| compound | system | theory | remark | result |
|---|---|---|---|---|
| bare Co(0001) | reaction Si(nPr)(OMe)3 → C6H15O3Si* + H* (by C-H scission; Si(nPr)(OMe)3 = trimethoxy(propyl)silane), 1.47 nm² cell, gas at 10 Pa | transition-state theory on optB88-vdW//r2SCAN+rVV10 | r2SCAN+rVV10 missed its lab check on sticking probabilities; assumes that the H is carried off | log10 of the net rate per site in s⁻¹ at 150 °C, ignoring competing reactions 2.8; log10 of the net rate per site in s⁻¹ at 250 °C, ignoring competing reactions 1.7; log10 of the net rate per site in s⁻¹ at 350 °C, ignoring competing reactions 0.9; log10 of the net rate per site in s⁻¹ at 450 °C, ignoring competing reactions 0.4 |
| hydroxylated monoclinic ZrO2(-111), with 4.5 bridging OH per nm² | reaction O-H* + Ru(EtCp)(dmpd) → O-Ru(EtCp)* + Hdmpd (Ru(EtCp)(dmpd) = (2,4-dimethylpentadienyl)(ethylcyclopentadienyl)ruthenium), 1.33 nm² cell, gas at 10 Pa | transition-state theory on optB88-vdW//r2SCAN+rVV10 | not checked against measurements | E$_{a}$,des of the gaseous product at 250 °C (Arrhenius) 0.78 eV; log10 k$_{des}$ (k$_{des}$ in s⁻¹) for the gaseous product at 250 °C 11.5 |
| methylated amorphous SiO$_{2}$ with 2.8 Si-CH$_{3}$/nm² and 1.4 OH/nm² (model of SiOCH) | reaction O-H* + AlH3(NMe3) → O-AlH2(NMe3)* + H2 (AlH3(NMe3) = trihydrido(trimethylamine)aluminium) at a full inhibitor layer of (dimethylamino)trimethylsilane (bound by SiMe3(NMe2) + H* → SiC3H9* + C2H7N; 0.7 per nm²), surface cell area 1.45 nm², p = 10 Pa | transition-state theory on r2SCAN+rVV10 | not checked against measurements; one patch of a glass that a learned potential made; the slab may have a lower form; with estimated vibrations | base-10 logarithm of the Arrhenius A factor for reaction from the adsorbed precursor state in s⁻¹ at 250 °C 11.6; log k (base 10, k in s⁻¹) for the surface reaction from the adsorbed state at 250 °C -0.9 |
| clean Mo(110) | reaction Ru(EtCp)(dmpd) → Ru(EtCp)* + dmpd* (Ru(EtCp)(dmpd) = (2,4-dimethylpentadienyl)(ethylcyclopentadienyl)ruthenium), surface cell area 1.12 nm², p = 10 Pa | transition-state theory on optB88-vdW//r2SCAN+rVV10 | r2SCAN+rVV10 missed its lab check on sticking probabilities; a higher saddle may lie on the way; crowded by its periodic images; the adsorbed molecule has a nearly broken bond; with estimated vibrations | log k (base 10, k in s⁻¹) for the surface reaction from the adsorbed state at 250 °C 3.9 |
| AlN(0001), with NH2 on three in four of the top Al atoms and NH3 on the rest, carrying the product of N-H* + Ru(dmpd)2 → N-Ru(dmpd)* + Hdmpd | reaction Ru(dmpd)* + H2 → RuH* + Hdmpd, 1.00 nm² supercell | r2SCAN+rVV10 | a structure isn't fully relaxed; the polar slab has an unscreened field; the precursor's own reaction is doubtful; the reference surface relaxed to a lower form | Ru–H bond length of the newly formed bond in the product 1.63 Å |
| non-crystalline TiO$_{2}$ (OH coverage 4.1 nm⁻²) carrying the O-Ru(dmpd)* fragment of O-H* + Ru(dmpd)2 → O-Ru(dmpd)* + Hdmpd | reaction Ru(dmpd)* + H2 → RuH* + Hdmpd, 1.46 nm² supercell | HSE06-D3(BJ)//r2SCAN+rVV10 | not checked against measurements; one patch of a glass that a learned potential made; the precursor's own reaction is doubtful | surface reaction barrier starting from the adsorbed state 0.38 eV; apparent barrier (transition state vs. separated reactants) -0.16 eV; ΔE$_{rxn}$ (separated reactants → adsorbed products) -0.43 eV; reaction energy to the fully separated products, referenced to the separated reactants 3.04 eV; energy required to desorb the gaseous product 3.47 eV |
| non-crystalline Al$_{2}$O$_{3}$ with 7.2 surface OH groups per square nanometer | reaction O-H* + MoO2(acac)2 → O-MoO2(acac)* + Hacac (MoO2(acac)2 = bis(acetylacetonato)dioxomolybdenum) at a full inhibitor layer of (dimethylamino)trimethylsilane (bound by SiMe3(NMe2) + H* → SiC3H9* + C2H7N; 2.7 per nm²), less one molecule per cell,, 1.11 nm² supercell | r2SCAN+rVV10 | one patch of a glass that a learned potential made; the slab has a lower form | net Bader charge of the reacting H atom at the TS 0.56 e; net Bader charge of the reacting Mo atom at the TS 2.77 e |
| bare Ta(110) | reaction MoCl5 → MoCl4* + Cl* at a full inhibitor layer of aniline (bound by aniline → C6H6N* + ½ H2; 2.4 per nm²), 1.23 nm² cell | optB88-vdW//r2SCAN+rVV10 | not checked against measurements; a product has no bond to the surface, and might desorb | ΔE$_{rxn}$ (separated reactants → adsorbed products) -2.15 eV |
| bare Ru(0001) | reaction C4H7O2* + H2O → nPrCOOH + OH* at a full inhibitor layer of butanoic acid (bound by nPrCOOH → C4H7O2* + ½ H2; 6.3 per nm²), 1.57 nm² cell | RPBE//r2SCAN+rVV10 | r2SCAN+rVV10 missed its lab check on layers' densities and losses; includes a rearrangement of the surface; the saddle may be that of another motion | surface reaction barrier starting from the adsorbed state 1.32 eV |
| bare W(110) | triethylaluminium adsorbed on a full inhibitor layer of butanethiol (bound by BuSH → C4H9S* + ½ H2; 6.1 per nm²), less one molecule per cell,, 1.48 nm² cell, gas at 10 Pa | transition-state theory on optB88-vdW//r2SCAN+rVV10 | not checked against measurements; its electronic state is in doubt; the reference layer relaxed to a lower form; with estimated vibrations | log10 of the equilibrium fractional coverage by the intact molecule at 250 °C, ignoring reactions -7.1 |
| clean Ir(111) | reaction Ru(EtCp)2 → Ru(EtCp)* + EtCp* (Ru(EtCp)2 = bis(ethylcyclopentadienyl)ruthenium), 1.02 nm² supercell | optB88-vdW//r2SCAN+rVV10 | r2SCAN+rVV10 missed its lab check on barriers; a higher saddle may lie on the way; crowded by its periodic images | apparent barrier (transition state vs. separated reactants) -1.94 eV |
| amorphous Si2N2O with 1.7 NH2, 3.4 OH and 3.4 NH per nm² | reaction N-H* + Ru(PhEt)(Et-chd) → N-Ru(Et-chd)(PhEt·H)* (Ru(PhEt)(Et-chd) = (1-ethyl-1,4-cyclohexadiene)(ethylbenzene)ruthenium), 1.18 nm² cell | ωB97M-V//r2SCAN+rVV10 | not checked against measurements; its edge-sharing tetrahedra may be unusually reactive; one patch of a glass that a learned potential made; the slab has a lower form | ΔE$_{rxn}$ (separated reactants → adsorbed products) 0.37 eV |
| bare TiN(100) | H2 adsorbed on a full inhibitor layer of diethyl sulfide (bound by Et2S → C2H5S* + C2H5*; 2.2 per nm²), 1.78 nm² cell, gas at 10 Pa | transition-state theory on rev-vdW-DF2//r2SCAN+rVV10 | r2SCAN+rVV10 missed its lab check on layers' densities and losses | log10 of the equilibrium fractional coverage by the intact molecule at 250 °C, ignoring reactions -9.9 |
| native cobalt oxide, modelled as wurtzite CoO(0001) with 5.7 bridging OH/nm² | bis(ethylcyclopentadienyl)ruthenium adsorbed on a full inhibitor layer of (dimethylamino)trimethylsilane (bound by SiMe3(NMe2) + H* → SiC3H9* + C2H7N; 2.8 per nm²), less one molecule per cell,, surface cell area 1.40 nm², p = 10 Pa | transition-state theory on rev-vdW-DF2//r2SCAN+rVV10 | not checked against measurements; this method nearly closes the oxide's gap; with estimated vibrations | log10 of the equilibrium fractional coverage by the intact molecule at 250 °C, ignoring reactions -7.2 |
| non-crystalline HfO$_{2}$ with 6.7 surface OH groups per square nanometer | reaction C7H8N* + H* → toluidine at a full inhibitor layer of p-toluidine (bound by toluidine + OH* → C7H8N* + H2O; 4.2 per nm²), 1.19 nm² supercell | r2SCAN+rVV10 | one patch of a glass that a learned potential made | net Bader charge of the reacting Hf atom at the TS 2.64 e; net Bader charge of the reacting O atom at the TS -1.30 e; net Bader charge of the reacting H atom at the TS 0.57 e; net Bader charge of the reacting N atom at the TS -1.31 e |
| bare Cu(111) | reaction [C2H4S2]H* + HfCl4 → [C2H4S2]HfCl3* + HCl at a full inhibitor layer of 1,2-ethanedithiol (bound by ethanedithiol → C2H5S2* + ½ H2; 6.1 per nm²), 1.48 nm² cell, gas at 10 Pa | transition-state theory on rev-vdW-DF2//r2SCAN+rVV10 | not checked against measurements; the separated products may be too high; with estimated vibrations | E$_{a}$,des of the gaseous product at 250 °C (Arrhenius) 0.31 eV; log10 k$_{des}$ (k$_{des}$ in s⁻¹) for the gaseous product at 250 °C 11.8 |
| amorphous WO3 with 4.1 OH per nm² (a model of tungsten's native oxide) | reaction C4H10O3P* + H2 → BuPO3H2 + H* at a full inhibitor layer of butylphosphonic acid (bound by BuPO3H2 + OH* → PC4H10O3* + H2O; 1.4 per nm²), 1.46 nm² cell, gas at 10 Pa | transition-state theory on rev-vdW-DF2//r2SCAN+rVV10 | r2SCAN+rVV10 missed its lab check on layers' densities and losses; one patch of a glass that a learned potential made; other bonds change too | E$_{a}$,des of the gaseous product at 250 °C (Arrhenius) 0.92 eV; log10 k$_{des}$ (k$_{des}$ in s⁻¹) for the gaseous product at 250 °C 11.7 |
| amorphous MoO$_{3}$ with 4.1 OH/nm² (model of the native oxide on Mo) | reaction C2H5O* + H2O → EtOH + OH* at a full inhibitor layer of ethanol (bound by EtOH + OH* → C2H5O* + H2O; 3.4 per nm²), surface cell area 1.46 nm², p = 10 Pa | transition-state theory on optB88-vdW//r2SCAN+rVV10 | r2SCAN+rVV10 missed its lab check on layers' densities and losses; one patch of a glass that a learned potential made | Arrhenius activation energy for reaction from the adsorbed state (250 °C) 0.60 eV; log k (base 10, k in s⁻¹) for the surface reaction from the adsorbed state at 250 °C 6.3; log10 of the reactive sticking coefficient at 250 °C -7.0 |
| (OH + H)/Si(100)-(2×1) (1 OH and 1 H per dimer, all OH on the same side of the row) | MoCl5 adsorbed, surface cell area 1.18 nm², p = 10 Pa | transition-state theory on optB88-vdW//r2SCAN+rVV10 | not checked against measurements; a lower, reacted state exists; includes a surface proton's move | log10 of the equilibrium fractional coverage by the intact molecule at 250 °C, ignoring reactions 0.0 |
| Si$_{0.5}$Ge$_{0.5}$(100)-(2×1) with the dangling bond of each dimer atom saturated by one H | tetrakis(ethylmethylamido)hafnium adsorbed, surface cell area 1.22 nm², p = 10 Pa | transition-state theory on ωB97M-V//r2SCAN+rVV10 | not checked against measurements; crowded by its periodic images; one random arrangement of the alloy | log10 of the equilibrium fractional coverage by the intact molecule at 250 °C, ignoring reactions -6.5 |
| bare C54-TiSi2(001) | reaction Hf(MeCp)2Me(OMe) → Hf(MeCp)2(OMe)* + Me* (Hf(MeCp)2Me(OMe) = methoxo(methyl)bis(methylcyclopentadienyl)hafnium), 1.57 nm² cell, gas at 10 Pa | transition-state theory on rev-vdW-DF2//r2SCAN+rVV10 | this method missed its lab check on sticking probabilities; a lower, reacted state exists; its electronic state is in doubt; other bonds change too; the product can fall back, so it assumes a further step that takes 1 s; the saddle may be that of another motion; the slab has a lower form; with estimated vibrations | log10 of the net rate per site in s⁻¹ at 150 °C, ignoring competing reactions 4.1; log10 of the net rate per site in s⁻¹ at 250 °C, ignoring competing reactions 4.1; log10 of the net rate per site in s⁻¹ at 350 °C, ignoring competing reactions 3.7; log10 of the net rate per site in s⁻¹ at 450 °C, ignoring competing reactions 1.2 |
| hydroxylated hexagonal La2O3(0001), with 10.0 OH per nm² | reaction MoCl5 → MoCl4* + Cl* at a full inhibitor layer of butanethiol (bound by BuSH + OH* → C4H9S* + H2O; 5.8 per nm²), 1.20 nm² cell | HSE06-D3(BJ)//r2SCAN+rVV10 | not checked against measurements; a structure isn't fully relaxed; a surface atom is drawn up, over an unknown barrier; from a constrained structure, not a true saddle; the slab has a lower form; the surface has many forms, and lower ones may exist | apparent barrier (transition state vs. separated reactants) 3.11 eV; shift of the transition-state energy by the inhibitor, inhibited less uninhibited surface, each at its best site 7.73 eV |
| hydroxylated wz-ZnO(0001) slab with a bridging OH surface density of 5.6 nm⁻² | reaction O-H* + Ru(EtCp)2 → O-Ru(EtCp)* + EtCpH (Ru(EtCp)2 = bis(ethylcyclopentadienyl)ruthenium), 1.08 nm² supercell | rev-vdW-DF2//r2SCAN+rVV10 | not checked against measurements; the polar slab has an unscreened field | ΔE$_{rxn}$ (separated reactants → adsorbed products) 0.49 eV; reaction energy to the fully separated products, referenced to the separated reactants 1.38 eV; energy required to desorb the gaseous product 0.89 eV |
| amorphous Si$_{3}$N$_{4}$ with surface densities of 4.3 NH$_{2}$ and 4.3 NH per nm² | reaction [C6H5O]* + Hf(NMe2)4 → NMe2* + [C6H5O]Hf(NMe2)3 (Hf(NMe2)4 = tetrakis(dimethylamido)hafnium) at a full inhibitor layer of phenol (bound by phenol → C6H5O* + H*; 1.7 per nm²), less one molecule per cell,, 1.16 nm² supercell | rev-vdW-DF2//r2SCAN+rVV10 | not checked against measurements; from a constrained structure, not a true saddle; its edge-sharing tetrahedra may be unusually reactive; one patch of a glass that a learned potential made; the slab has a lower form | apparent barrier (transition state vs. separated reactants) 0.36 eV; surface reaction barrier starting from the adsorbed state 1.29 eV |
| NiAl(110) (clean surface) | reaction BuSH → SH* + C4H9* (BuSH = butanethiol), 0.92 nm² supercell | optB88-vdW//r2SCAN+rVV10 | not checked against measurements | ΔE, separated reactants → adsorbed products, annealed surface -0.92 eV |
| TiC(100) (clean surface) | RuO4 adsorbed, 1.21 nm² supercell | optB88-vdW//r2SCAN+rVV10 | not checked against measurements; a structure isn't fully relaxed | molecular adsorption energy, E(surface + molecule) − E(surface) − E(molecule) -4.13 eV |
| hydroxylated rutile SnO$_{2}$(110) with terminal and bridging OH at 4.7 and 4.7 per nm² respectively | reaction Ru(tmm)(CO)3 → Ru(tmm)(CO)2* + CO (Ru(tmm)(CO)3 = tricarbonyl(trimethylenemethane)ruthenium) at a full inhibitor layer of (dimethylamino)trimethylsilane (bound by SiMe3(NMe2) + H* → SiC3H9* + C2H7N; 2.3 per nm²), surface cell area 1.29 nm², p = 10 Pa | transition-state theory on optB88-vdW//r2SCAN+rVV10 | not checked against measurements; from a constrained structure, not a true saddle; sensitive to the slab's thickness; the final products' energy is unknown; with estimated vibrations | log10 of the net rate per site in s⁻¹ at 150 °C, ignoring competing reactions -45.1; log10 of the net rate per site in s⁻¹ at 250 °C, ignoring competing reactions -36.4; log10 of the net rate per site in s⁻¹ at 350 °C, ignoring competing reactions -30.5 |